Calculated properties

compound & system & theory & bond length from Pb to F [Å] & bond length from Pb to water [Å] \\
\hline
neutral complex [PbF₂(H₂O)] in water & distorted trigonal pyramidal, singlet & B3LYP-D4/C-PCM with no outer waters & 2.208 & 2.548 \\